Calculated properties

LaS2 [C2/m]
functional: r2SCAN
ρ_calc: 4.306 g/cm3
⟨dNN⟩: 2.621 angstrom
lattice parameter a: 8.139 angstrom
unit-cell parameter b: 5.084 angstrom
c-axis lattice parameter: 7.653 angstrom
lattice angle β of the conventional cell: 98.51 degrees
expt.: LaS2 (tetragonal): density 4.9 g/cm³

AgGeSiAsP2 [P1]
functional: PBEsol
ρ_calc: 4.614 g/cm3
⟨dNN⟩: 2.311 angstrom
lattice parameter a: 6.725 angstrom
unit-cell parameter b: 6.734 angstrom
c-axis lattice parameter: 6.795 angstrom
average distance from P to its 4 nearest neighbors: 2.349 angstrom

ZnRu3SiGe [I4/mmm]
functional: r2SCAN
ρ_calc: 9.902 g/cm3
⟨dNN⟩: 2.521 angstrom
lattice parameter a: 4.185 angstrom
c-axis lattice parameter: 17.97 angstrom
average distance from Si to its 8 nearest neighbors: 2.540 angstrom
average distance from Ge to its 8 nearest neighbors: 2.538 angstrom

Ni3FePdCr [R3m]
functional: r2SCAN
remark: not the ground state
ρ_calc: 8.715 g/cm3
⟨dNN⟩: 2.471 angstrom
lattice parameter a: 4.760 angstrom
c-axis lattice parameter: 11.37 angstrom
average distance from Ni to its 6 nearest neighbors: 2.367 angstrom
average distance from Fe to its 6 nearest neighbors: 2.341 angstrom